{"compound": "PbFe2I8", "space_group": "C2/m", "method": "r²SCAN+U+rVV10", "mean Bader atomic volume of lead [Å3]": 26.8, "mean Bader atomic volume of iron [Å3]": 14.1, "mean Bader atomic volume of iodine [Å3]": 49.9}
{"compound": "Pb4P6N12S", "space_group": "I-43m", "method": "r2SCAN", "mean Bader atomic volume of lead [Å3]": 24.1, "mean Bader atomic volume of phosphorus [Å3]": 3.5, "mean Bader atomic volume of nitrogen [Å3]": 16.3, "mean Bader atomic volume of sulfur [Å3]": 36.0}
{"compound": "silver nickel fluoride (AgNiF3)", "space_group": "R-3c", "method": "r²SCAN+U", "mean Bader atomic volume of silver [Å3]": 17.8, "mean Bader atomic volume of nickel [Å3]": 8.4, "mean Bader atomic volume of fluorine [Å3]": 11.6}
{"compound": "cesium bismuth mercury bromide (CsBiHgBr6)", "space_group": "P312", "method": "r²SCAN+rVV10", "mean Bader atomic volume of cesium [Å3]": 40.4, "mean Bader atomic volume of bismuth [Å3]": 22.2, "mean Bader atomic volume of mercury [Å3]": 21.2, "mean Bader atomic volume of bromine [Å3]": 41.1}
{"compound": "CaNiCoO(PO4)2", "space_group": "Pm", "method": "r²SCAN+U", "mean Bader atomic volume of calcium [Å3]": 12.2, "mean Bader atomic volume of nickel [Å3]": 8.7, "mean Bader atomic volume of cobalt [Å3]": 7.5, "mean Bader atomic volume of phosphorus [Å3]": 2.8, "mean Bader atomic volume of oxygen [Å3]": 14.5}
{"compound": "Ag2GaAl", "space_group": "C2/c", "method": "r2SCAN", "mean Bader atomic volume of silver [Å3]": 18.8, "mean Bader atomic volume of gallium [Å3]": 16.8, "mean Bader atomic volume of aluminum [Å3]": 12.2}
{"compound": "La3NiRu intermetallic", "space_group": "Pmmn", "method": "r2SCAN", "mean Bader atomic volume of lanthanum [Å3]": 26.5, "mean Bader atomic volume of nickel [Å3]": 23.9, "mean Bader atomic volume of ruthenium [Å3]": 26.9}
{"compound": "C22H24Cl2N2O4", "space_group": "P-1", "method": "r²SCAN+rVV10", "mean Bader atomic volume of carbon [Å3]": 9.6, "mean Bader atomic volume of hydrogen [Å3]": 6.1, "mean Bader atomic volume of oxygen [Å3]": 16.8, "mean Bader atomic volume of nitrogen [Å3]": 13.4, "mean Bader atomic volume of chlorine [Å3]": 30.2}
{"compound": "LaTa2Ir2 intermetallic", "space_group": "I4/mmm", "method": "r2SCAN", "mean Bader atomic volume of lanthanum [Å3]": 21.7, "mean Bader atomic volume of tantalum [Å3]": 15.6, "mean Bader atomic volume of iridium [Å3]": 26.7}
{"compound": "La2H4Po", "space_group": "R-3m", "method": "r2SCAN", "mean Bader atomic volume of lanthanum [Å3]": 21.3, "mean Bader atomic volume of hydrogen [Å3]": 9.8, "mean Bader atomic volume of polonium [Å3]": 39.2}
{"compound": "BaMgBe2F8", "space_group": "C2/m", "method": "r2SCAN", "mean Bader atomic volume of barium [Å3]": 24.9, "mean Bader atomic volume of magnesium [Å3]": 4.4, "mean Bader atomic volume of beryllium [Å3]": 1.3, "mean Bader atomic volume of fluorine [Å3]": 15.7}
{"compound": "KNa3Al4Se6", "space_group": "C2/m", "method": "r²SCAN+rVV10", "mean Bader atomic volume of potassium [Å3]": 21.5, "mean Bader atomic volume of sodium [Å3]": 9.6, "mean Bader atomic volume of aluminum [Å3]": 9.5, "mean Bader atomic volume of selenium [Å3]": 40.7}
{"compound": "Y4SiBiSe2", "space_group": "P2/m", "method": "r²SCAN+rVV10", "mean Bader atomic volume of yttrium [Å3]": 16.4, "mean Bader atomic volume of silicon [Å3]": 35.3, "mean Bader atomic volume of bismuth [Å3]": 40.2, "mean Bader atomic volume of selenium [Å3]": 33.7}
{"compound": "strontium magnesium antimonide (SrMgSb2)", "space_group": "I4/mmm", "method": "r²SCAN+rVV10", "mean Bader atomic volume of strontium [Å3]": 20.8, "mean Bader atomic volume of magnesium [Å3]": 7.2, "mean Bader atomic volume of antimony [Å3]": 45.2}
{"compound": "manganese telluride (Mn9Te8)", "space_group": "P1", "method": "r²SCAN+rVV10", "mean Bader atomic volume of manganese [Å3]": 14.3, "mean Bader atomic volume of tellurium [Å3]": 36.3}
{"compound": "yttrium silver fluoride (YAg7F12)", "space_group": "P-1", "method": "r2SCAN", "mean Bader atomic volume of silver [Å3]": 18.2, "mean Bader atomic volume of yttrium [Å3]": 12.4, "mean Bader atomic volume of fluorine [Å3]": 14.0}
{"compound": "Cu2AgSiF8", "space_group": "P-1", "method": "r²SCAN+U", "mean Bader atomic volume of silver [Å3]": 19.9, "mean Bader atomic volume of copper [Å3]": 11.9, "mean Bader atomic volume of silicon [Å3]": 2.3, "mean Bader atomic volume of fluorine [Å3]": 12.8}
{"compound": "niobium telluride (Nb2Te)", "space_group": "C2/m", "method": "r2SCAN", "mean Bader atomic volume of niobium [Å3]": 17.5, "mean Bader atomic volume of tellurium [Å3]": 27.8}
{"compound": "barium strontium zirconium oxide (BaSr3Zr4O12)", "space_group": "Pm", "method": "r2SCAN", "mean Bader atomic volume of barium [Å3]": 21.8, "mean Bader atomic volume of strontium [Å3]": 16.7, "mean Bader atomic volume of zirconium [Å3]": 9.9, "mean Bader atomic volume of oxygen [Å3]": 14.3}
{"compound": "Y3Au4Al4 intermetallic", "space_group": "Immm", "method": "r2SCAN", "mean Bader atomic volume of yttrium [Å3]": 16.0, "mean Bader atomic volume of gold [Å3]": 30.8, "mean Bader atomic volume of aluminum [Å3]": 13.7}
{"compound": "CoRh9Ir2", "space_group": "P4/mmm", "method": "r2SCAN", "mean Bader atomic volume of cobalt [Å3]": 10.2, "mean Bader atomic volume of rhodium [Å3]": 13.7, "mean Bader atomic volume of iridium [Å3]": 15.3}
{"compound": "K2CsBP2", "space_group": "C2/c", "method": "r²SCAN+rVV10", "mean Bader atomic volume of cesium [Å3]": 39.5, "mean Bader atomic volume of potassium [Å3]": 23.5, "mean Bader atomic volume of boron [Å3]": 20.1, "mean Bader atomic volume of phosphorus [Å3]": 40.0}
{"compound": "Ta5B2As", "space_group": "I4/mcm", "method": "r2SCAN", "mean Bader atomic volume of tantalum [Å3]": 14.4, "mean Bader atomic volume of boron [Å3]": 11.0, "mean Bader atomic volume of arsenic [Å3]": 18.3}
{"compound": "La2Fe2O3S2", "space_group": "I4/mmm", "method": "r2SCAN", "mean Bader atomic volume of lanthanum [Å3]": 19.0, "mean Bader atomic volume of iron [Å3]": 10.4, "mean Bader atomic volume of oxygen [Å3]": 12.6, "mean Bader atomic volume of sulfur [Å3]": 24.7}
{"compound": "MgAu5Zn intermetallic", "space_group": "P4/mmm", "method": "r2SCAN", "mean Bader atomic volume of magnesium [Å3]": 5.6, "mean Bader atomic volume of gold [Å3]": 21.5, "mean Bader atomic volume of zinc [Å3]": 10.8}
{"compound": "Ta2NbW5 intermetallic", "space_group": "I4/mmm", "method": "r2SCAN", "mean Bader atomic volume of tantalum [Å3]": 14.6, "mean Bader atomic volume of niobium [Å3]": 13.6, "mean Bader atomic volume of tungsten [Å3]": 17.9}
{"compound": "lanthanum manganese tantalum nitride (La2MnTaN5)", "space_group": "Cmc2_1", "method": "r2SCAN", "mean Bader atomic volume of lanthanum [Å3]": 18.1, "mean Bader atomic volume of manganese [Å3]": 8.4, "mean Bader atomic volume of tantalum [Å3]": 10.6, "mean Bader atomic volume of nitrogen [Å3]": 13.7}
{"compound": "Ti4Zr2N3S3", "space_group": "C2/c", "method": "r2SCAN", "mean Bader atomic volume of zirconium [Å3]": 12.1, "mean Bader atomic volume of titanium [Å3]": 9.2, "mean Bader atomic volume of nitrogen [Å3]": 12.3, "mean Bader atomic volume of sulfur [Å3]": 20.0}
{"compound": "antifluorite lithium polonide", "method": "r²SCAN+rVV10", "mean Bader atomic volume of lithium [Å3]": 4.2, "mean Bader atomic volume of polonium [Å3]": 65.9}
{"compound": "LaAtBr", "space_group": "Cmcm", "method": "r²SCAN+rVV10", "mean Bader atomic volume of lanthanum [Å3]": 24.7, "mean Bader atomic volume of astatine [Å3]": 46.8, "mean Bader atomic volume of bromine [Å3]": 34.9}
{"compound": "WMo2Cr intermetallic", "space_group": "P4mm", "method": "r2SCAN", "mean Bader atomic volume of tungsten [Å3]": 16.8, "mean Bader atomic volume of molybdenum [Å3]": 15.3, "mean Bader atomic volume of chromium [Å3]": 11.4}
{"compound": "double perovskite NbInSr2O6", "space_group": "P2_1/c", "method": "r2SCAN", "mean Bader atomic volume of strontium [Å3]": 16.2, "mean Bader atomic volume of indium [Å3]": 11.2, "mean Bader atomic volume of niobium [Å3]": 8.8, "mean Bader atomic volume of oxygen [Å3]": 13.7}